formula & symmetry & case & experimental value & functional & remark & result \\
\hline
B$_{2}$NP & R3m, no. 160 & - & - & DFT-PBE & - & E$_{f}$ -0.3 eV per atom \\
NbPt$_{2}$S$_{2}$Te$_{4}$ & P3m1, no. 156 & +1% equibiaxial strain in (0001) & - & PBE+D3(BJ) & - & V/N 23 Å^3/atom \\
HfTi3Si2Ge2 & Pm & -2.4% uniaxial strain along [100] & - & DFT-r2SCAN & - & density of states within about 0.2 eV of the Fermi energy 0.260 states/eV per atom; E$_{strained}$ − E$_{unstrained}$ 7.718 meV atom⁻¹; uniaxial tensile stress (negative in compression) -6.494 GPa \\
BiSc$_{3}$Se$_{3}$Te$_{3}$ & - & isolated sheet & - & rSCAN & doubtful & electron affinity χ 4.9 eV \\
Ga$_{4}$AlP$_{2}$As$_{3}$ & R3m, no. 160 & +0.5% equibiaxial strain in (0001) & - & DFT (LDA) & - & electron effective mass m* 0.08 m_e \\
SnSi$_{2}$Ge$_{3}$ & Cc, no. 9 & - & - & DFT-PBE & - & V/N 24 Å^3/atom \\
1T-SnSe2 & P-3m1 & +3.6% shear strain between [1-100] and [0001] & unstrained SnSe2 (CdI2 type (C6), P-3m1): smallest direct gap 1.62 eV (direct transition, optical absorption) & HSE06@PBE & - & calculated smallest valence-to-conduction band gap at the same k-point 1.806 eV \\
Rb4CuBiBr3 & P-6m2 & - & - & PET-OMat-S (machine-learned potential) & - & lowest Γ-point phonon frequency excluding acoustic modes (imaginary reported as negative) -61.82 cm^-1 \\